Calculated properties

formula	space group	case	method	result
BaSr8Ca4	-	(100) film, about 7 Å thick (on the ordered crystal's own axes)	HISS	DOS within ~0.2 eV of E_F 1.022 states/eV per atom
CaPbSn2S4	Imma	-	MACE-MPA-0 (machine-learned potential)	θ_D from the mean sound velocity 254.5 K